Simulation summary

| Formula | Space group | Case | Method | Remark | net moment change per monovacancy (ΔM_vac) [Bohr magnetons] |
|---|---|---|---|---|---|
| rhombohedral ZnIn₂S₄ | - | neutral V_{S} defect | r²SCAN+rVV10 | - | 0.00 |
| grumiplucite (Bi2HgS4) | C2/m | neutral S vacancy | r²SCAN+rVV10 | - | 0.00 |
| Ca2SnSe4 | Pnma | neutral Se vacancy | DFT (r2SCAN) | - | 0.00 |
| YAg₄Al₂ | I4/mmm, no. 139 | neutral V_{Y} defect | DFT (r2SCAN) | - | 0.00 |
| Tl₂HfSe₃ | P2₁/m, no. 11 | neutral V_{Se} defect | r²SCAN+rVV10 | - | 0.00 |
| KAuO | I4/mmm, no. 139 | neutral V_{K} defect | DFT (r2SCAN) | - | 0.99 |
| ErPt₂Si₂ | I4/mmm, no. 139 | neutral V_{Pt} defect | DFT (r2SCAN) | 4f moments left out | 0.00 |
| L11 PtCu | R-3m | neutral Cu vacancy | DFT (r2SCAN) | - | 0.00 |
| Bi₂O₂Te | I4/mmm, no. 139 | neutral V_{O} defect | DFT (r2SCAN) | - | 0.00 |
| Rb2Pb2Te3 | C2/c | neutral Te vacancy | r²SCAN+rVV10 | - | 0.00 |
| 6H-Ba₃InIr₂O₉ | - | neutral V_{O} defect | DFT (r2SCAN) | - | 2.17 |
| pyrochlore La2Hf2O7 | Fd-3m | neutral Hf vacancy | DFT (r2SCAN) | - | 0.00 |
| Na₂Cu₄S₃ | C2/m, no. 12 | neutral V_{Cu} defect | DFT (r2SCAN) | - | 0.00 |
| LiNiSbO₄ | P4₁22, no. 91 | neutral V_{O} defect | r²SCAN+U | - | 0.00 |
| Li₂SiO₃ | Cmc2₁, no. 36 | neutral V_{O} defect | DFT (r2SCAN) | - | 0.00 |
| BaGdAgTe₃ | Cmcm, no. 63 | neutral V_{Gd} defect | DFT (r2SCAN) | - | 7.13 |